Calculated properties

| formula | symmetry | functional | mean atomic volume [A^3/atom] |
|---|---|---|---|
| CuC₄NH₃I | P1̄, #2 | HSE06+D3 | 13 |